Calculated properties

Crystal  Symmetry  Theory  Result
HfZr2TiN4  P3m1  GGA-PBEsol  lowest optical phonon at the zone centre (negative if imaginary) 103.0 cm⁻¹
MgTi₂C  #160  PET-OMAD-S (machine-learned potential)  lowest optical phonon at the zone centre (negative if imaginary) 118.2 cm⁻¹
Y₃PdAg₂  #123  PET-MAD-S 1.6 (machine-learned potential)  lowest optical phonon at the zone centre (negative if imaginary) 55.51 cm⁻¹
CoPTe  #198  GGA-PBEsol  lowest optical phonon at the zone centre (negative if imaginary) 116.7 cm⁻¹; birefringence (extraordinary less ordinary index) 0.000
TaRh₂Zn  #139  PET-MAD-S 1.6 (machine-learned potential)  lowest optical phonon at the zone centre (negative if imaginary) 144.0 cm⁻¹
Mn6Co5Pt  Immm  GGA-PBEsol  lowest optical phonon at the zone centre (negative if imaginary) 115.5 cm⁻¹
NiAg₂Cu₄  #160  GGA-PBEsol  lowest optical phonon at the zone centre (negative if imaginary) 41.84 cm⁻¹
Ca2MgS3  Immm  WC  lowest optical phonon at the zone centre (negative if imaginary) 142.5 cm⁻¹
CdHg₂Zn₂Te₅  #119  Stillinger-Weber (force field)  lowest optical phonon at the zone centre (negative if imaginary) 32.59 cm⁻¹
Ag8Sb  I4/mmm  MACE-MPA-0 (machine-learned potential)  lowest optical phonon at the zone centre (negative if imaginary) 67.57 cm⁻¹
Hg₂Zn₃S₂Te₃  #44  Stillinger-Weber (force field)  lowest optical phonon at the zone centre (negative if imaginary) 37.95 cm⁻¹
V₂WCr₃  #65  GGA-PBEsol  lowest optical phonon at the zone centre (negative if imaginary) 150.5 cm⁻¹